Formula & Symmetry & System & Method & Remark & Result & experiment \\
\hline
VTe$_2$ (vanadium telluride) & P$\bar{3}$m1 & - & r2SCAN meta-GGA & - & fraction of incident solar radiation absorbed by a flat surface 53 %; visible light transmission (VLT) at 10 nm film thickness 40 %; plasmonic figure of merit −ε′/ε″ at 633 nm 0.00; reflectivity R(λ = 633 nm) 43 %; ⟨ε$_2$^inter⟩ (λ = 800–2500 nm) 27.3; average C$_{abs}$/V of a small sphere in water (λ = 700–1350 nm) 6.8 μm² per μm³ & - \\
Li$_4$V$_7$O$_{12}$ (lithium vanadium oxide) & P$\bar{1}$ & - & r2SCAN+U & - & net magnetic moment μ 0.04 μB per atom & - \\
CuGeAsS & Pmn2$_1$ & temperature: 300 & HSE06 hybrid DFT & - & lattice part of the thermal conductivity parallel to c at 300 K (Boltzmann transport theory, HSE06 hybrid DFT) 8.21 W/(m K) & - \\
MgBe2Te3 & Cmc21 & - & r2SCAN with the gap of HSE06, with independent particles & - & maximum refractive index over all polarization directions at a wavelength of 1550 nm 2.52 & - \\
Zr$_2$Fe$_2$Ni$_5$ intermetallic & C2/m & - & r2SCAN meta-GGA & - & formation energy per atom -0.32 eV atom⁻¹ & - \\
BeCdSn$_2$P$_4$ (beryllium cadmium tin phosphide) & I$\bar{4}$ & - & r2SCANh & - & net magnetic moment μ 0.00 μB per atom & - \\
GeCl & R$\bar{3}$m & - & r2SCAN+D4 & - & ε(0) 10.2 & - \\
Y$_4$Ga$_4$O$_{11}$ (yttrium gallium oxide) & P1 & - & Boltzmann equation in r2SCAN & - & relative coherence contribution to the lattice thermal conductivity at 300 K (BTE, r2SCAN) 24.17 %; lattice thermal conductivity anisotropy ratio κ$_{max}$/κ$_{min}$ at 300 K (BTE, r2SCAN) 1.23; 300 K lattice thermal conductivity (LTC) in the lowest-κ direction from r2SCAN Boltzmann transport calculations 2.78 W/(m K); r2SCAN Boltzmann-equation mean phonon linewidth relative to frequency at 300 K 3.32 %; average lattice thermal conductivity at 300 K from the Boltzmann transport equation with r2SCAN 3.05 W/(m K); average lattice thermal conductivity at 300 K for a grain size of 20 nm (r2SCAN) 1.88 W/(m K) & - \\
KN5 & Cmcm & - & HSE06 hybrid DFT & - & calculated direct band gap 7.01 eV & - \\
HoNiO$_3$ perovskite(001) surface & Pnma & - & r2SCAN meta-GGA & - & work function φ 5.61 eV & - \\
Sc2GeTe4 & R-3m & temperature: 300 & Boltzmann equation in PET-MAD, on a structure that the potential relaxed and DFT didn't & - & average phonon thermal conductivity at 300 K from Boltzmann transport with an ML potential 1.63 W/(m K); κ$_L$,avg (300 K, isotopically pure, BTE, MLIP) 1.64 W/(m K); MLIP-BTE average phonon linewidth normalized by frequency at 300 K 3.98 %; κ$_C$/(κ$_P$ + κ$_C$) at 300 K (phonon BTE, ML potential) 10.54 %; MLIP-BTE ratio of four-phonon to total scattering for heat-conducting modes at T = 300 K 11.5 %; MLIP-BTE mean free path Λ$_{50}$ at 50% thermal conductivity accumulation at 300 K 31.3 nm & - \\
KGeIO$_6$ & P312 & - & HSE06 hybrid DFT & without LO-TO splitting & highest Γ-point phonon frequency 740 1/cm & - \\
ZnBe$_3$Te$_4$ (zinc beryllium telluride) & I$\bar{4}$2m & - & HSE06 hybrid DFT & - & calculated direct band gap 2.76 eV & - \\
TiTcSn$_4$ intermetallic & I422 & - & r2SCAN meta-GGA & - & bulk elastic modulus 109 GPa & - \\
wurtzite-stannite Cu$_2$HgSiS$_4$ & - & - & derived from AMSET without the carriers' screening of phonons (r2SCAN's bands fitted to HSE06's, with spin-orbit coupling), and from the phonons' Boltzmann equation (r2SCAN) & - & peak p-type ZT at 600 K with the lattice thermal conductivity scaled from 300 K 0.53 & - \\
AgInTe2 & I-42d & (100) surface & r2SCAN+rVV10 & perhaps lowered by a distortion & surface formation energy 0.46 J m-2 & - \\
Ta$_2$AlC MAX phase & - & - & r2SCAN meta-GGA & - & mass per unit volume 11.67 g cm⁻³; energy relative to the most stable decomposition products 5 meV/atom; atomisation energy per atom 7.37 eV atom⁻¹; DOS at E$_F$ 0.31 per eV per atom & density 11.46 g/cm³ \\
ZrZnAl$_2$ intermetallic & P4/mmm & - & isotropic Eliashberg theory in r2SCAN & - & superconducting transition temperature from isotropic Eliashberg theory 0.0 K & - \\
ZnAlON & P3m1 & - & r2SCAN meta-GGA & - & cell volume per atom 11.0 A^3/atom & - \\
rock-salt PrN & - & - & Meep, on r2SCAN with the gap of HSE06 & - & wire-grid polarizer extinction ratio at 365 nm 12.0 dB; wire-grid polarizer transmittance at 365 nm 73 % & - \\
scheelite-type CaMoO$_4$(001) surface & I4$_1$/a & - & r2SCAN+rVV10 & - & surface formation energy 0.72 J m-2 & - \\
MgZn$_4$Te$_5$ (magnesium zinc telluride) & I$\bar{4}$ & - & r2SCAN+rVV10 & - & calculated E$_g$ 2.06 eV & - \\
MnNi$_5$ intermetallic & Cmmm & - & Meep, on r2SCAN & - & contrast of the reticle's dense line/space pattern 93.1 %; mask's best-focus shift between two pitches 13.6 nm & - \\
TlHPO3 & P21/c & - & r2SCAN+rVV10 & - & calculated E$_g$ 3.62 eV & - \\